Computed values

Q: What does HSE06 on r2SCAN geometries give for an O atom (bonded to 2 In and 1 Ga; to 2 In, 1 Ga and 1 Zn without the defect; 2.57 Å from the defect) at an O vacancy (charge 0; the missing O was bonded to 2 In, 1 Ga and 1 Zn; nearest metals Ga at 1.6 Å, Zn at 1.7 Å, In at 2.5 Å, In at 3.2 Å and Ga at 3.8 Å) in amorphous InGaZnO4 of low density (5.24 g/cm³) (remark: such values missed their lab check; a learned potential made the glass)?
A: The C_Q (e²qQ/h) of ¹⁷O is 4.20 MHz.

Task: estimate the r2SCAN result for an O atom (bonded to 3 Ga at 1.85 to 1.94 Å) (the lower in coupling of 2 such) in amorphous Ga2O3 (defect-free, melt-quenched sample 1) (remark: such values missed their lab check; a learned potential made the glass; the sign means little, as η is near 1).
Answer: C_Q (e²qQ/h) of ¹⁷O 4.18 MHz and η (EFG) 0.93

Task: estimate the r2SCAN result for an O atom (bonded to 2 Ga and 1 Zn; 2.43 Å from the defect) at an O vacancy (charge +2; the missing O was bonded to 2 In, 1 Ga and 1 Zn; nearest metals Ga at 2.1 Å, In at 2.3 Å, Zn at 2.5 Å, In at 2.7 Å and Ga at 3.6 Å) in amorphous In-Ga-Zn oxide (In:Ga:Zn = 1:3:2) (remark: such values missed their lab check; a learned potential made the glass; includes a lasting rearrangement of the glass).
Answer: C_Q (e²qQ/h) of ¹⁷O 4.96 MHz and η (EFG) 0.62